pentatungsten trisilicide (W5Si3) (No. 140), W5Si3-type structure, in shear on (010) along [001], other stresses relaxed / r2SCAN meta-GGA / volume strain ε_V under 21% applied shear strain: 2.1 % / volume strain ε_V under 22.6% applied shear strain: 2.3 % / volume strain ε_V under 24.5% applied shear strain: 2.7 % / volume strain ε_V under 28% applied shear strain: 3.4 %
magnesia (MgO), C_{i}, charge +4, no free-carrier scattering, 1e20 defects/cm³ / HSE06 (partly with r²SCAN force constants) + T-matrix and Boltzmann transport (remark: the same calculation in r2SCAN missed its lab check on dopants that give free carriers; the defect's scattering is probably a little low) / average rate of phonon scattering by defects at 2 THz from bond-stiffness changes alone: 12 ns⁻¹ / average rate of phonon scattering by defects at 3 THz from bond-stiffness changes alone: 52 ns⁻¹ / average rate of phonon scattering by defects at 4 THz from bond-stiffness changes alone: 170 ns⁻¹ / average rate of phonon scattering by defects at 6 THz from bond-stiffness changes alone: 250 ns⁻¹ / average rate of phonon scattering by defects at 8 THz from bond-stiffness changes alone: 320 ns⁻¹ / average rate of phonon scattering by defects at 12 THz from bond-stiffness changes alone: 370 ns⁻¹
germanium (Ge) (No. 227), Pd_i at the 90° Shockley partial, Burgers vector 1/6⟨112⟩, line along ⟨110⟩, glide plane (111), core structure: glide set, with the double-period reconstruction, one defect per 16.1 Å of line / dielectric-dependent r²SCAN hybrid on r²SCAN geometries (remark: the same calculation in r2SCAN missed its lab check in Si; an electronic state is unsure) / binding energy to the dislocation in charge state 0 (positive = attractive): 0.86 eV
AlN(10-10) (clean surface), reaction N2H4(g) → NH2* + NH2* (dissociative adsorption; NH2 goes to the Al atom and NH2 to the N atom) at two top atoms that face each other across a trough (bare Al and bare N), 1.23 nm² cell / transition-state theory on RPBE//r²SCAN+rVV10 (remark: r2SCAN+rVV10 missed its lab check on barriers) / decadic logarithm of the rate of passage over the barrier (s⁻¹ per empty site) starting from gas at 1 Torr and 1100 °C: 1.1 / decadic logarithm of the rate of passage over the barrier (s⁻¹ per empty site) starting from gas at 1 Torr and 1350 °C: 1.4 / decadic logarithm of the rate of passage over the barrier (s⁻¹ per empty site) starting from gas at 1 Torr and 1600 °C: 1.8 / log10 of the first-order rate constant in s⁻¹ for barrier crossing from the adsorbed state at 1100 °C: 7.0 / log10 of the first-order rate constant in s⁻¹ for barrier crossing from the adsorbed state at 1350 °C: 8.3 / log10 of the first-order rate constant in s⁻¹ for barrier crossing from the adsorbed state at 1600 °C: 9.2
HfZrO4 (Pc), La on Hf's site next to Ta on Hf's site, polar orthorhombic phase, Hf and Zr in alternate (001) planes, charge -1, spin 1/2, about C1 symmetry, nucleus: La with 8 O at 2.22 to 2.96 Å, part of the defect, 3.79 Å from the atom with the most spin / r²SCAN on HSE06 geometries (remark: hardly checked against measurements for such a metal; the isotropic part lacks core polarization) / isotropic part of the ¹³⁹La hyperfine tensor: -2.35 MHz / axial component T of the ¹³⁹La A-tensor (A∥ = a_iso + 2T): 1.02 MHz
initially bare InP(110), after adsorbing 2.7 Cl per nm², removal of one surface atom as InCl(g), 1.47 nm² cell / RPBE//r²SCAN+rVV10 (remark: not checked against measurements; a rebuilt layer, which a real surface needn't reach; an upper bound) / E_rem, lowest value among the sites found, any ligands sourced from the surface: 1.44 eV
IrSi(011) slab with one Zr atom substituted at the Ir site 0.6 Å below its Si-terminated surface, axes b < a < c, Zr relaxes off the site / rev-vdW-DF2 / Zr height above the topmost atoms of the clean surface: 0.32 Å / Zr displacement from the ideal lattice site: 0.96 Å / nearest-neighbor Zr–Ir distance: 2.64 Å / nearest-neighbor Zr–Si distance: 2.67 Å / Bader charge on Zr: 1.46 e / maximum atomic displacement d_max in the host: 0.27 Å
corundum (aluminum oxide), nearest-neighbor Ga_{Al}–La_{Al} pair, charge +2, spin 1, about C1 symmetry, nucleus: O with 4 Al at 1.85 to 2.00 Å, 2.51 Å from the atom with the most spin / r²SCAN on HSE06 geometries (remark: in a test radical the isotropic part was over 25% off the all-electron value) / ¹⁷O isotropic hyperfine coupling constant: -5.28 MHz / ¹⁷O anisotropic HFCC A_aniso (A∥ = A_iso + 2A_aniso): -5.96 MHz
wurtzite beryllia, interstitial Cr diffusion, path: the lowest for long-range travel within one plane, charge +3 / HSE06 hybrid DFT (remark: not checked against measurements) / migration energy barrier: 2.11 eV
N vacancy plus H close to the interface between Al2SiO5 and the (0001) face of GaN, 0.8 Å into the GaN from interface 2, the N face, (000-1), of GaN against Al2SiO5 / HSE06 hybrid DFT (remark: one site in one model; the passivant doesn't stay bonded at the defect; its depth differs with its charge) / net spin moment, q = +4: 0.00 μ_B / shortest bond length of the H atom, to O, charge state +4: 0.997 Å / IAO charge on the hydrogen atom (q = +4): 0.41 e
silicon (Si), W_{Si}, charge -1, spin 1/2, about D2d symmetry, nucleus: W with 4 Si at 2.41 Å, part of the defect and with the most spin / r²SCAN on HSE06 geometries / Voronoi spin population of the atom: 0.908 electrons
monoclinic HfO2 (P21/c), As on O's site, threefold O site, charge +5, As relaxed off the site, like an interstitial beside a vacancy, no free-carrier scattering, 1e20 defects/cm³, averaged over directions / PBEsol (partly with r²SCAN force constants) + T-matrix and Boltzmann transport (remark: the same calculation in r2SCAN missed its lab check on dopants that give free carriers; the defect's scattering is probably a little low; the host's anharmonic force constants fit less well than usual) / relative reduction in κ_ph (300 K): 36 % / added lattice thermal resistivity Δ(1/κ_L) at 300 K: 44 m K/kW
one Br atom on unsupported pristine monolayer WSe2 in the 1H phase / transition-state theory on HSE06-D3(BJ) on r²SCAN+rVV10 geometries (remark: not checked against measurements; bonds of the sheet break open; new bonds form within the sheet; the atom probably desorbs more easily than it passes; rough, by a factor of ten or more; no tunnelling) / log10 of the jump frequency in s⁻¹ from the landing site over the through-membrane barrier at 25 °C: -113.9 / log10 of the jump frequency in s⁻¹ from the landing site over the through-membrane barrier at 400 °C: -44.1
an Al vacancy near the interface of Al2O3 on Al0.25Ga0.75N(0001), 4.1 Å into the Al0.25Ga0.75N from interface 2, the N face, (000-1), of Al0.25Ga0.75N against Al2O3, at a site bonded to 4 N / HSE06 hybrid DFT (remark: one site in one model; this method missed its lab check) / isotropic hyperfine coupling constant A_iso of the 14N nucleus with the most spin density, charge state 0: 12.4 MHz
bilayer of BiTeI (Te-Bi-I from the bottom) on BiTeI (I-Bi-Te from the bottom) sliding from AcB CaB to AcB AbC stacking, sites lettered from the bottom, anions in capitals / rev-vdW-DF2 (remark: not checked against measurements) / lattice constant set equal to that of the freestanding monolayer: 4.354 Å / change in the electrostatic potential discontinuity, top-side minus bottom-side vacuum: 100.8 mV / out-of-plane 2D switchable polarisation (magnitude of ΔP_z/2): 0.446 pC/m / 2D elastic tensor component C11 of one layer: 28.5 N/m / 2D elastic tensor component C12 of one layer: 8.0 N/m
Hf0.5Zr0.5O2 (polar orthorhombic, No. 29) doped with Sr and W on 3.12% and 3.12% of the cation sites respectively, stress-free, one quasi-random Hf15Zr15SrWO64 cell, uniform polarization reversal with the polar and spacer layers swapping roles / DFT (PBEsol) (remark: the same calculation in r2SCAN+rVV10 missed its lab check; real films switch at far lower fields) / theoretical intrinsic coercivity from the steepest slope of the polarization-reversal path, forward: 11.1 MV/cm / homogeneous-switching coercive field from the path's steepest slope, backward: 9.3 MV/cm
Si2N2O (Cmc21), B on Si's site next to O on N's site, charge -1, spin 1/2, about C1 symmetry, nucleus: O with 2 Si at 1.62 to 1.63 Å, part of the defect, 2.8 Å from the atom with the most spin / r²SCAN on HSE06 geometries (remark: this charge is never the stable one; in a test radical the isotropic part was over 25% off the all-electron value) / ¹⁷O isotropic hyperfine coupling constant: -0.05 MHz / ¹⁷O anisotropic HFCC A_aniso (A∥ = A_iso + 2A_aniso): -0.23 MHz
the aqueous cleavage of the Si-C bond of Si(OH)3-CH3 (a cluster model of a low-k organosilicate) by OH⁻, no further explicit waters, etchant at 1 mol/L, associative path / r²SCAN-D4/SMD//B3LYP-D4 (remark: this method missed its lab check; with so few waters the separated reactants lie too high, so the etchant seems too reactive) / ΔG_RC relative to isolated reactants (T = 25 °C): -49.4 kJ/mol / relative Gibbs energy of TS1 (Si-O formation, 25 °C, separated reactants taken as zero): 10.8 kJ/mol / ΔG(INT) vs. separated reactants (adduct, 25 °C): -12.7 kJ/mol / Gibbs free energy change ΔG on going from the separated reactants to the second TS (Si–C scission and hydrogen transfer) at 25 °C: 62.3 kJ/mol / Gibbs free energy of the product complex relative to the separated reactants at 25 °C: -133.0 kJ/mol
4H-silicon carbide, nearest-neighbor O_{C}–V_{C} pair, on the hexagonal site of C and the quasi-cubic site of C, net spin 0 μB at charge +2 and 1 μB at charge +1 / HISS + one-dimensional multiphonon theory with HSE06 coupling (remark: from an extrapolated curve; other routes probably dominate; such values missed their lab check badly, and real capture can be far faster) / direct multiphonon electron capture cross-section at 300 K, charge state +2: 1.2e-22 cm²
ZnO with 8.33% cation-site Cd doping in the layered-hexagonal (h-BN-type) phase, layers held planar, clamped to the wurtzite phase's (0001) plane at -1% biaxial strain, one quasi-random Zn44Cd4O48 cell / r2SCAN meta-GGA (remark: not checked against measurements) / a-axis lattice constant: 3.234 Å / c lattice parameter: 5.003 Å
rutile SnO2(110) hydroxylated to 4.7 terminal OH and 4.7 bridging OH per nm², O atom (in C2H8NOSn; bonded to H and Sn) of the adsorbed product of the step (O)2Sn(NMe2)2* + H2O → (O)2Sn(NMe2)(OH)* + HNMe2 (earlier: Sn(NMe2)4 binds at O-H and loses NMe2 as HNMe2, then the grafted group loses NMe2 as HNMe2 to another O-H), coverage 0.78 per nm² / r²SCAN ΔSCF on r²SCAN+rVV10 geometries (remark: its lab check passed, but had no case like this; one NMe2 had taken a further hydrogen beforehand, which the equation doesn't show; the product may have lower forms) / binding energy E_b of the oxygen 1s level with respect to the vacuum level of the surface without adsorbates (calibrated to one measured line): 537.03 eV / O 1s binding energy shift relative to the substrate peak: 1.02 eV / initial-state contribution to the O 1s core-level shift relative to the substrate peak: -0.30 eV / ΔBE_final(O 1s) vs. substrate peak: 1.32 eV
clean palladium (111) surface, ordered monolayer of the thiol C4H10S (R-SH → RS* + ½ H2, R = butyl), 5.09 molecules per nm², 1 per cell / r²SCAN+rVV10 on rev-vdW-DF2 geometries (remark: this kind of calculation missed its lab check; r2SCAN+rVV10's magnetism here may be an artefact; such changes were mostly too negative) / work function change upon coating: -1.67 eV
the reaction N2H4* + I* → NH2NH* + HI* on Hf/N-terminated HfN(100) / optB88-vdW//rev-vdW-DF2 (remark: the same calculation in rev-vdW-DF2 missed its lab check; freeing the products takes more than this barrier; a lower minimum lies just before the saddle; probably too high; no saddle, and the path may rise further; a reactant or product has no intact minimum) / forward barrier on the proposed reaction coordinate, measured from the reactants adsorbed apart from each other: 1.65 eV
SiO2(101) (α-cristobalite, 4.9 single silanols/nm²), band of the O-H stretch of hydrogen-bonded OH bonded to Si (2 modes per cell) at the reacting site before the step O-Hf(C5H5)(OH)2* + H2O → O-Hf(OH)3* + CpH (earlier: HfCp(NMe2)3 binds at O-H and loses NMe2 as HNMe2, then H2O replaces the grafted group's NMe2 with OH, releasing HNMe2 (twice)), 1.6 nm² cell / r²SCAN+rVV10 (remark: such values missed their lab check in r2SCAN+rVV10; rough for a hydrogen-bonded group) / 0→1 transition wavenumber (Morse oscillator estimate): 3114 cm^-1
Sc-doped antipolar orthorhombic Pbca Hf0.75Zr0.25O2 with 12.5% Sc on the cation sites and 3.12% charge-compensating O vacancies on the O sites, stress-free, one quasi-random Hf21Zr7Sc4O62 cell / r2SCAN meta-GGA (remark: not checked against measurements) / energy difference from the polar Pca2_1 phase, E − E(Pca2_1): -5.4 meV per formula unit
amorphous Ga-Zn oxide (Ga:Zn = 5:1), metal with the most spin at an O vacancy holding one H (charge 0; with one electron trapped on metals) / HSE06 on r²SCAN geometries (remark: not checked against measurements; a learned potential made the glass; this method's Ga and In couplings were 30 to 70% too small in two measured radicals; the isotropic part lacks core polarization; such forms are almost never the stable ones; some sites may ionize in a larger cell; some sites aren't minima in HSE06) / mean isotropic ⁶⁹Ga HFC over 32 sites where that is Ga: 2376 MHz / minimum isotropic hyperfine coupling constant of ⁶⁹Ga over 32 sites where that is Ga: 972 MHz / maximum isotropic hyperfine coupling constant of ⁶⁹Ga over 32 sites where that is Ga: 4889 MHz / 1σ scatter of the ⁶⁹Ga Fermi contact term A_iso across 32 sites where that is Ga: 1145 MHz / isotropic ⁶⁹Ga hyperfine coupling (mean over the 22 sites where it's bonded to 3 O): 2409 MHz / isotropic ⁶⁹Ga hyperfine coupling (mean over the 6 sites where it's bonded to 3 O and 1 H): 2181 MHz
transition state of the gas-phase ligand metathesis of SiBr4 with SiH2Cl2 yielding SiHBr3 and SiHBrCl2, singlet path / ωB97X-D3(BJ) / r(Si–Br) for the bond being formed: 2.48 Å / Mayer bond order (MBO) of the Si–Br bond being formed: 0.64
rutile GeO2:W (P42/mnm) with W_Ge on 4.17% of Ge sites, 1.5×10²¹ cm⁻³, periodic array of neutral dopants, at the undoped r2SCAN lattice, site symmetry mmm, no spin-orbit coupling / HSE06 on r²SCAN geometries (remark: not checked against measurements; another form is close in energy, and other methods may prefer it) / change in VBM energy due to doping, with the host atom cores as reference: -0.016 eV / valence-band-edge spectral weight after doping: 99 % / fraction of the valence band edge state on tungsten: 0.1 % / VBM exchange splitting ΔE_ex (minority − majority): 0.014 eV / CBM shift upon doping, with host-core alignment: 0.181 eV / unfolded spectral weight of the conduction band minimum: 95 %
Zn2SnO4 (P4122) with Si at 3.1×10²¹ cm⁻³ on 25% of Sn sites, periodic array of neutral dopants, at the undoped r2SCAN lattice, no spin-orbit coupling / TASK on r²SCAN geometries (remark: not checked against measurements; other states lie between the host-like edges) / theoretical lowest unoccupied minus highest occupied band energy in the doped supercell over the k-point set: 2.765 eV
wurtzite cadmium sulphide (No. 186), Rh_{Cd} / HSE06 hybrid DFT / nearest-neighbour Rh–S distance, charge state +2: 2.25 Å / Rh displacement from the ideal lattice site, charge state +2: 0.08 Å / nearest-neighbour Rh–S distance, charge state 0: 2.42 Å / Rh displacement from the ideal lattice site, charge state 0: 0.02 Å
polar orthorhombic (space group No. 29) ZrO2 co-substituted with La (3.12% of cation sites) and Sc (3.12% of cation sites) plus compensating O-site vacancies (1.56% of O sites), stress-free, one quasi-random Zr30LaScO63 cell, uniform polarization reversal with oxygen crossing the cation planes, through Pbcm / r²SCAN+rVV10 / V/N_cation at the transition state: 33.39 Å^3 / theoretical energy gap (at the transition state): 3.77 eV
reaction AlCl3* → AlCl2* + Cl* on Al-terminated Al3Ti(110) precovered with 8.6 CH3 per nm², 1.4 nm² cell / rev-vdW-DF2 (remark: this method missed its lab check on clean surfaces' barriers; the layer has a lower arrangement that the search missed; the barrier may be far too high, as the path may not begin at the reactant's lowest pose; the surface itself rearranges; counts from the reactant's rearranged layer; the top may be too high, as its layer is in a higher form than the reactant's; the layer is metastable; only an estimate, as no saddle converged) / transition-state level on the energy profile, with the gas-phase reactant as zero: 1.28 eV